Computed values

Q: What does DFT-HSE06 give for triclinic (BrCl)$_{2}$(BrF$_{3}$) in P1?
A: The calculated minimum direct band gap is 3.16 eV.

Task: estimate the DFT-r2SCAN result for monoclinic LiLu(CN$_{2}$)$_{2}$ in C2/m.
Answer: net magnetic moment μ 0.00 μ_B/atom

Q: What does DFT-r2SCAN give for RbBiO2 in C2/c?
A: The net magnetic moment μ is 0.00 μ_B/atom.

Task: estimate the DFT-r2SCAN result for AcNiSi3 in I4mm.
Answer: ρ$_{calc}$ 6.84 g/cm^3, energy relative to the most stable decomposition products -9 meV/atom, cohesion energy 5.02 eV/atom and electronic DOS g(E$_{F}$) 0.22 per eV per atom